Calculated properties

crystal	system	method	remark	result
bare alpha-Al2O3 (0001)	F atom (bonded to C; one of 2 alike) of intact adsorbed CF2, coverage 0.73 per nm²	r²SCAN ΔSCF on r²SCAN+rVV10 geometries	not checked against measurements; at best metastable, as a reacted form is lower; less sure, as electrons probably drifted into a level that the hole pulls down	F 1s binding energy shift relative to F bonded to C in gas-phase CF2 -1.88 eV; final-state effect on the F 1s core-electron binding energy shift from F bonded to C in gaseous CF2 -1.75 eV
half-monolayer (2×1) phase of O in triply coordinated sites on Mo(110)	F atom (bonded to 2 Mo of the surface) of reacted ClF3 (split into Cl (on Mo) and 3 × F (on Mo)), coverage 0.89 per nm²	PBEsol ΔSCF on r²SCAN+rVV10 geometries	not checked against measurements; other products may be lower	ΔEB(F 1s) + Φ(adsorbate-free surface), relative to the average over 3 F bonded to Cl in gaseous ClF3 -3.77 eV
Si3N4 (amorphous, 4.3 NH2 + 4.3 NH per nm²)	F atom (in C4F5; bonded to C; F-C 1.31 Å; one of 2 alike) of reacted hexafluorobutadiene (split into C4F5 (on N) and F (on Si)), coverage 0.86 per nm²	HSE06 ΔSCF on r²SCAN+rVV10 geometries	not checked against measurements; one small patch, and a learned potential made the glass; the surface is metastable, as it has a lower form; other products may be lower	gas-phase-referenced F 1s CLS (C4F6, F bonded to C, F–C 1.31 Å) -2.29 eV
adsorbate-free Co (0001) facet	F atom (bonded to C; one of 3 alike) of intact adsorbed CF3COOH, coverage 1.19 per nm²	r²SCAN ΔSCF on r²SCAN+rVV10 geometries	not checked against measurements	ΔBE(F 1s) vs. F bonded to C in CF3COOH(g) (adsorbate-free surface work function Φ added) -2.05 eV; F 1s BE shift, initial-state part (adsorbate-free surface WF added, reference: F bonded to C in gas-phase CF3COOH) 0.00 eV; F 1s BE shift due to final-state effects, referenced to F bound to C in CF3COOH vapor (WF of the adsorbate-free surface added to the BE) -2.05 eV
pristine monoclinic ZrO2(-111)	F atom (bonded to C; F-C 1.36 Å) of intact adsorbed hexafluorobutadiene, coverage 0.75 per nm²	HSE06 ΔSCF on r²SCAN+rVV10 geometries	not checked against measurements; at best metastable, as a reacted form is lower	F 1s core-level shift relative to F bonded to C in gas-phase C4F6 (heavy-atom neighbor at 1.31 Å) -3.02 eV
bare monoclinic HfO2(001)	F atom (in C5HF6O2; bonded to C, and to Hf of the surface) of reacted hexafluoroacetylacetone (enol) (split into C5HF6O2 (on Hf and O) and H (on O)), coverage 0.95 per nm²	r²SCAN ΔSCF on r²SCAN+rVV10 geometries	not checked against measurements; the surface is metastable, as it has a lower form; other products may be lower	core-level F 1s binding-energy shift (relative to F bonded to C in gaseous Hhfac, F-C 1.35 Å) -1.21 eV; initial-state part of the F 1s shift (relative to F bonded to C in gaseous Hhfac, F-C 1.35 Å) 0.54 eV; final-state (screening) part of the F 1s shift (relative to F bonded to C in gaseous Hhfac, F-C 1.35 Å) -1.75 eV
amorphous InGaZnO4 surface with OH at an areal density of 6.9 nm⁻²	F atom (in F4Mo; bonded to Mo) of the adsorbed product of the step O-H* + O-MoF5* → (O)2MoF4* + HF (earlier: MoF6 binds at O-H and loses F as HF), coverage 0.86 per nm²	HSE06 ΔSCF on r²SCAN+rVV10 geometries	not checked against measurements; one small patch, and a learned potential made the glass; the surface is metastable, as it has a lower form; the product may have lower forms	F 1s binding energy shift relative to F bonded to Mo in gas-phase MoF6 -2.63 eV
pristine CoSi2(111) terminated by a complete Si–Co–Si triple layer	F atom (bonded to Si of the surface; one of 3 alike) of reacted ClF3 (split into Cl (on Si) and 3 × F (on Si)), coverage 0.91 per nm²	PBEsol ΔSCF on r²SCAN+rVV10 geometries	not checked against measurements; other products may be lower	ΔEB(F 1s) + Φ(adsorbate-free surface), relative to the average over 3 F bonded to Cl in gaseous ClF3 -2.91 eV